Calculated properties

r²SCAN molecular dynamics run on aminated monoclinic HfO2(001), with 3.8 bridging NH2 and 3.8 bridging OH per nm², recoil ejection of Hf(NH2) from the surface, kick along the outward normal to the group Hf(NH2) as a whole with ligands that it shared with its neighbours, which has 5 Hf-O and 1 N-Hf bonds to the surface and whose Hf lies 2.15 Å below the highest atom, 1.06 nm² cell at 0 K (remark: not checked against measurements) finished: estimated final outward KE of escaped HfO(NH2)(OH) following a recoil of 15.46 eV = 1.59 eV, estimated final outward KE of escaped HfO(NH2)(OH) following a recoil of 17.29 eV = 4.00 eV, estimated final outward KE of escaped HfO(NH2)(OH) following a recoil of 28.81 eV = 14.85 eV